First-principles data

## H atom transfer from adsorbed SiHCl$_{3}$ to the Si-terminated (112) surface of tetragonal WSi$_{2}$, leaving SiCl$_{3}$*
r²SCAN+rVV10//rev-vdW-DF2 results
remark: not checked against measurements
Δ$_{r}$E for separately adsorbed species: -1.46 eV

## amorphous mixed oxide of indium, gallium and zinc in the atomic proportions 1:3:2, H atom (neighbours In at 1.80 Å (which has 4 O), Zn at 1.98 Å (5 O); nearest O at 2.50 and 2.56 Å) at interstitial H (charge -1; as H on metal; nearest metals In at 1.8 Å, Zn at 2.0 Å, In at 2.8 Å, Ga at 2.9 Å and Zn at 3.2 Å)
r²SCAN results
remark: such values missed their lab check, which had only other elements; a learned potential made the glass; usually not the lowest form at this charge
²H quadrupole coupling C_Q (eQV_zz/h): 0.045 MHz
quadrupolar asymmetry parameter η$_{Q}$: 0.46

## NH$_{2}$/NH-terminated amorphous Si$_{3}$N$_{4}$ (4.3 NH$_{2}$/nm², 4.3 NH/nm²), reaction N-H* + Mo(MeCp)(CO)2(NO) → N-Mo(CO)2(NO)* + MeCpH (Mo(MeCp)(CO)2(NO) = dicarbonyl(methylcyclopentadienyl)(nitrosyl)molybdenum), lateral cell area 1.16 nm², under 10 Pa of gas
transition-state theory on r²SCAN+rVV10 results
remark: this method missed its lab check on sticking probabilities; its edge-sharing tetrahedra may be unusually reactive; one patch of a glass that a learned potential made; the slab has a lower form; with estimated vibrations
base-10 logarithm of the Arrhenius A factor for reaction from the adsorbed precursor state in s⁻¹ at 250 °C: 11.9
log10 of the surface reaction rate constant relative to the adsorbed state, k in s⁻¹, T = 250 °C: -1.2

## α′-Ag$_{3}$In
PBEsol + Boltzmann transport with electron-phonon scattering results
remark: the same calculation in r2SCAN missed its lab check
resistivity due to electron-phonon scattering at 295 K: 5.06 μΩ-cm
electron mean free path at 295 K, ρλ/ρ$_{ph}$: 17.8 nm

## α-Al2O3 (space group R-3c), C on O's site next to interstitial H, charge 0, spin 1/2, about C1 symmetry, nucleus: O with 4 Al at 1.84 to 2.04 Å, 2.59 Å from the atom with the most spin
HSE06 results
integrated p spin density inside the atomic PAW sphere: 0.032 electrons

## Ca/Si co-substituted wurtzite AlN with cation-site fractions of 8.33% Ca and 8.33% Si, (0001) film, equibiaxial strain +2%, one SQS realization (Al$_{40}$Ca$_{4}$Si$_{4}$N$_{48}$), single polarization domain
LDA results
remark: not checked against measurements
C$_{11}$: 317 GPa
C$_{12}$: 113 GPa
C$_{13}$: 113 GPa
C$_{33}$: 271 GPa
C$_{44}$: 108 GPa

## Si0.5Ge0.5(100)-(2×1), with one Cl on each dimer atom, etch step (*Ge)(*Si)SiCl2 + HCl(g) → (*Si)SiCl3 + *GeH (HCl breaking the Si-Ge back bond; once the site has reacted with 1 Cl2), 1.22 nm² cell
HSE06-D3(BJ)//r²SCAN+rVV10 results
remark: not checked against measurements; includes the strain of a crowded layer; one random arrangement of the alloy; other bonds change too
reaction energy from the separated reactants to the product: 0.47 eV

## cubic BAs (space group F-43m), vacancy of B next to interstitial H, in its lowest form at each charge
DD-r²SCAN results
remark: not checked against measurements
lowest principal elastic dipole moment at charge -2 and E$_{F}$ = E$_{v}$ (positive sign: defect expands the lattice): 0.8 eV
second-largest principal value of the elastic dipole tensor P$_{ij}$ at q = -2 with the Fermi level at the valence band edge (positive sign for expansion): 3.2 eV
largest eigenvalue of the defect force-dipole tensor at charge -2, with the Fermi level at the valence band edge (positive when the defect expands the lattice): 3.2 eV